Calculated properties

1. OH-terminated SiO2(101) (α-cristobalite, single silanols, 4.9 OH nm⁻²), etch step (*O)SiF3 + HCl(g) + H2O(g) → *OH + H2O(g) + SiClF3(g) (HCl breaking the last Si-O back bond, with H2O as the proton's relay; once the site has reacted with 2 HF), 1.63 nm² cell: r²SCAN+rVV10 (remark: the saddle covers only a later part of the step; the saddle may be that of another motion) ZPE correction to the transition-state energy relative to the separated reactants 0.18 eV
2. gallium zinc oxide (amorphous, 2 Ga per 1 Zn), Ga atom (neighbours O at 1.83, 1.84 and 1.87 Å; H at 1.59 Å; nearest metal Ga at 2.90 Å; 1.59 Å from the defect) at an O vacancy holding one H (charge +1; as H on metal; the missing O was bonded to 2 Ga and 1 Zn; nearest metals Ga at 1.7 Å, Zn at 2.0 Å, Ga at 2.5 Å, Zn at 2.9 Å and Ga at 3.1 Å): r²SCAN (remark: not checked against measurements; a learned potential made the glass; includes a lasting rearrangement of the glass; without the cell's charged background, about 0.2 eV higher per unit of positive charge; with the core hole its sign may differ) Ga 1s binding energy shift in the initial-state approximation, relative to the Ga mean in the pristine film 0.00 eV, change in the atom's initial-state Ga 1s binding energy on introducing the defect 0.19 eV
3. indium gallium oxide (amorphous, 1 In per 5 Ga), Ga atom (with a share of the trapped electrons; neighbours O at 1.84, 1.88 and 1.91 Å; nearest metal In at 2.62 Å; 2.62 Å from the defect) at an O vacancy holding one H (charge -1; as H on metal; the missing O was bonded to 3 Ga; nearest metals Ga at 1.8 Å, Ga at 1.8 Å, Ga at 2.6 Å, Ga at 3.4 Å and Ga at 3.5 Å): LAK on r²SCAN geometries (remark: such values missed their lab check; a learned potential made the glass; metals trap two of the electrons, and in HSE06 such forms are almost never as stable as charge +1; includes a lasting rearrangement of the glass; the sign means little, as η is near 1) ⁷¹Ga C_Q -16.3 MHz, EFG asymmetry parameter η 0.95
4. zinc-blende GaAs (F-43m), Pt on Ga's site, charge +1: r²SCAN + T-matrix (remark: not checked against measurements; the defect's scattering is probably a little low; a charged defect's resonance can depend on the cell's size; rough, as its electronic state depends on the k-points; rough, as its distortion may be an artifact of one k-point; sensitive to a small gap between the defect's levels) lowest resonant phonon-scattering frequency, sharp or broad, from the scattering phase shifts 0.93 THz